Computed values

compound, symmetry, system, expt., method, remark, result
wurtzite BeTe, P63mc, -, BeTe (F-43m): band gap 2.8 eV, HSE06 hybrid DFT, -, calculated band gap 2.9 eV
orthorhombic GaSc2Te, Cmcm, (010) facet, -, RPBE, "on (010), O next to Sc, H to Te", RPBE activation energy for H2O dissociation from the gas phase 1.58 eV; dissociation barrier of adsorbed H2O (RPBE) 1.75 eV; H2O dissociation TS energy (RPBE) 1.58 eV; DFT-RPBE energy of side-by-side H2O dissociation products 1.41 eV
L12 Al3V, -, -, Al3V (I4/mmm): density 3.685 g/cm³ (X-ray), r2SCAN meta-GGA, -, D_calc 3.64 g/cm^3; energy relative to competing phases 125 meV per atom; cohesive energy of the solid 4.07 eV per atom; DOS at E_F 0.50 per eV per atom
Gd2LuMg2Si3O11N, I-4, -, -, "r²SCAN+U ΔSCF, scaled to measurement", -, estimated lowest 4f→5d absorption energy of Ce³⁺ 1.85 eV
hexagonal Al9Co2La, P6/mmm, -, -, r2SCAN meta-GGA, -, D_calc 3.74 g/cm^3; energy relative to competing phases 207 meV per atom; cohesive energy of the solid 4.02 eV per atom; DOS at E_F 0.23 per eV per atom
cubic In5LiSe8, F-43m, temperature: 300, -, "Boltzmann equation in PET-MAD, on a structure that the potential relaxed and DFT didn't", -, "κ_C/(κ_P + κ_C) at 300 K (phonon BTE, ML potential) 10.00 %; four-phonon scattering fraction for heat-carrying phonons at 300 K (BTE, MLIP) 9.0 %; thermal-conductivity-weighted median phonon mean free path at 300 K from the BTE with a machine-learning interatomic potential 81.8 nm; κ_L along a at 300 K (MLIP, BTE) 2.14 W/(m K); lattice thermal conductivity κ_b at 300 K from BTE calculations with an ML potential 2.14 W/(m K); κ_L,c(300 K) from MLIP + phonon BTE 2.14 W/(m K)"
monoclinic Fe13O20, P21/c, -, -, r2SCAN meta-GGA, -, shear modulus of elasticity 84 GPa; Young's modulus (Y) 221 GPa
Ba4PbO6, R-3c, -, -, r2SCAN meta-GGA, -, shear modulus of elasticity 36 GPa; Young's modulus (Y) 94 GPa
trigonal Sn3GaI5Cl4, P-3, -, -, r2SCAN meta-GGA, -, bulk modulus 7 GPa
orthorhombic TaTi2O2N, Amm2, -, -, DFT (PBEsol), -, cell volume per atom 10 Å³ per atom
Lu3Mg2GaGe2O12, P1, -, -, HSE06 hybrid DFT, -, calculated band gap 5.7 eV
Na16Hg3Te8, R-3m, -, -, r²SCAN+rVV10, -, shear modulus of elasticity 9 GPa; Young's modulus (Y) 23 GPa
hexagonal Pd3La7, P63mc, element: Pd, -, r2SCAN meta-GGA, -, surface energy for the energetically favored orientation and termination 0.81 J/m^2; exposed Pd fraction on the most stable surface (top view) 14 %
monoclinic CuLuSe2, P2/m, -, -, r2SCAN meta-GGA, -, ε_∞ (r2SCAN) 8.44
trigonal Nd4La2SiTe5, P-3m1, (01-14) facet, -, RPBE, -, hydrogen adsorption energy calculated with the RPBE functional -0.22 eV
Hg3W8Se16, P-3m1, -, -, r²SCAN+rVV10, -, heat of formation -0.5 eV per atom
monoclinic Al4LiFrSb2Te4, C2, -, -, HSE06 hybrid DFT, -, calculated direct band gap 2.12 eV; calculated band gap including spin-orbit coupling 1.88 eV
Zn4Fe2O7, C2/m, -, -, r²SCAN+U, -, D_calc 3.81 g/cm^3; energy relative to competing phases 170 meV per atom
monoclinic NbCu2CsSe2S2, Cc, -, -, r²SCAN+rVV10, -, cell volume per atom 26 Å³ per atom
tetragonal Ba4O7, I4/mmm, -, -, DD-RSH-CAM with spin-orbit coupling, -, calculated band gap 4.6 eV
orthorhombic ZnCdK2P2, Pmmn, (010) facet, -, r2SCAN meta-GGA, may be polar, surface energy γ 0.8 J/m^2
tetragonal Ti7Mg2O2N7, I4/mmm, -, -, r²SCAN+rVV10, -, magnetic moment 0.0 μ_B/atom
tetragonal AlGaRu, I4mm, -, -, r2SCAN meta-GGA, -, magnetic moment 0.0 μ_B/atom
TbEr3Br6, P2/m, -, -, r²SCAN+rVV10, -, shear modulus of elasticity 11 GPa; Young's modulus (Y) 27 GPa
C14 Al2Zr, -, (10-12) facet, -, r2SCAN meta-GGA, -, vacuum work function 3.7 eV
hexagonal Sn4Hf5, P63/mcm, -, -, r2SCAN meta-GGA, -, bulk modulus 119 GPa
tetragonal W2TaGe, P4/nmm, -, -, r2SCAN meta-GGA, -, magnetic moment 0.0 μ_B/atom
Rh2TiSn, I4/mmm, -, -, DFT (PBEsol), -, D_calc 10.13 g/cm^3; energy relative to competing phases -48 meV per atom; DOS at E_F 0.49 per eV per atom
LuCuS2, Pnma, (101) surface, -, r2SCAN meta-GGA, -, ionization potential (IP) 5.0 eV
tetragonal ScSrGe, I4/mmm, -, -, r2SCAN meta-GGA, -, shear modulus of elasticity 38 GPa; Young's modulus (Y) 89 GPa
orthorhombic Ta2CaO4, Pbcm, -, -, HSE06 hybrid DFT, -, calculated direct band gap 2.49 eV; calculated band gap including spin-orbit coupling 2.10 eV; D_calc 8.87 g/cm^3; energy relative to competing phases 25 meV per atom
CuCdAlTe3, Cm, -, -, r²SCAN+rVV10, -, D_calc 5.52 g/cm^3; energy relative to competing phases 16 meV per atom; cohesive energy of the solid 3.21 eV per atom